Computed values

At the MACE-MPA-0 (machine-learned potential) level, a Co1 Ni1 Ru1(11$\bar{2}$0) slab [P3m1, no. 156] (5.2 Å film) shows a surface energy γ of 2.38 J/m².
According to DFT (PBEsol), a monoclinic gallium(III) sulfide(010) slab [Cc, no. 9] (6.4 Å film) has a surface energy γ of 0.43 J/m².
At the DFT (PBEsol) level, a Cu1 Ni1 Sb2(10$\bar{1}$0) slab [P$\bar{3}$m1, no. 164] (14.0 Å film) shows a surface energy γ of 0.86 J/m².
At the EAM (force field) level, the (11-20) surface of CoFe [R-3m] (8.9 Å film) shows a surface energy γ of 2.02 J/m².
At the DFT (PBEsol) level, a Co1 Ni1 Pt1(100) slab [P4/nmm, no. 129] (6.6 Å film) (remark: doubtful) shows a surface energy γ of 2.48 J/m².
According to DFT (PBE), a Ca1 Mg2 Sb2(0001) slab [P$\bar{3}$m1, no. 164] (7.5 Å film) (remark: doubtful: it includes the strain energy of another functional's geometry) has a surface energy γ of 0.61 J/m².
According to EAM (force field), the (001) surface of Nb [Im-3m] (9.8 Å film) has a surface energy γ of 2.35 J/m². When Nb (Im-3m) is measured, the mean surface energy is 2.1 J/m² (high temperature, near melting point).
At the DFT (PBEsol) level, a Ge1 Nb1 Si3 W1(010) slab [Amm2, no. 38] (4.6 Å film) shows a surface energy γ of 2.18 J/m².
At the LDA (VWN) level, an iron monoboride(001) slab [Pnma, no. 62] (9.9 Å film) (remark: doubtful: it includes the strain energy of another functional's geometry) shows a surface energy γ of 3.73 J/m².
At the DFT (PBE) level, a Ga2 Y1(11$\bar{2}$0) slab [P6/mmm, no. 191] (6.3 Å film) shows a surface energy γ of 1.19 J/m².
According to DFT (PBE), the (110) surface of zinc-blende BeS [F-43m] (10.3 Å film) has a surface energy γ of 0.62 J/m².
At the DFT (PBE) level, a hafnium oxide(001) slab [Pbca, no. 61] (15.1 Å film) (remark: doubtful: it includes the strain energy of another functional's geometry) shows a surface energy γ of 1.66 J/m².
At the PET-OMAD-S (machine-learned potential) level, the (010) surface of PdAuSn8 [C222] (17.4 Å film) shows a surface energy γ of 0.40 J/m².
At the MACE-MPA-0 (machine-learned potential) level, a wurtzite zinc telluride(10$\bar{1}$0) slab (11.1 Å film) shows a surface energy γ of 0.18 J/m². As measured, ZnTe (F-43m) has a surface energy of 0.56 J/m² ((110) face, fracture energy, fracture experiments).
At the MACE-MPA-0 (machine-learned potential) level, an aluminum monoxycarbide(11$\bar{2}$0) slab [P$\bar{6}$m2, no. 187] (10.4 Å film) shows a surface energy γ of 1.25 J/m².
At the DFT (LDA) level, a Fe2 Ni3(100) slab [C2/m, no. 12] (3.6 Å film) (remark: doubtful: it includes the strain energy of another functional's geometry) shows a surface energy γ of 3.28 J/m².
At the DFT (PBEsol) level, an AuCu3-type LuGa$_3$(111) slab (9.6 Å film) shows a surface energy γ of 1.15 J/m².
According to DFT (PBEsol), a B4 magnesium selenide(11$\bar{2}$0) slab (8.4 Å film) has a surface energy γ of 0.47 J/m².
According to SevenNet-l3i5 (machine-learned potential), a Co1 Ge1 Ni1 Si1(001) slab [P2$_1$, no. 4] (13.6 Å film) has a surface energy γ of 0.77 J/m².
At the DFT (PBEsol) level, a CuPt-ordered InGaP$_2$(11$\bar{2}$0) slab [R3m, no. 160] (4.1 Å film) (remark: doubtful: it includes the strain energy of another functional's geometry) shows a surface energy γ of 0.59 J/m².
According to DFT (PBE), a Co1 Ni2 Si6(100) slab [I4/mmm, no. 139] (7.6 Å film) has a surface energy γ of 1.36 J/m².
According to BLYP, a Mg1 O2 Zn1(11$\bar{2}$0) slab [R3m, no. 160] (4.8 Å film) (remark: doubtful: it includes the strain energy of another functional's geometry) has a surface energy γ of 1.08 J/m².
At the WC level, an Al2 As1 P1(100) slab [Pmn2$_1$, no. 31] (7.9 Å film) (remark: doubtful: it includes the strain energy of another functional's geometry) shows a surface energy γ of 0.88 J/m².
At the SCAN level, a Cd1 Hg1 Se1 Te1(11$\bar{2}$0) slab [R3m, no. 160] (9.1 Å film) (remark: doubtful: it includes the strain energy of another functional's geometry) shows a surface energy γ of 0.21 J/m².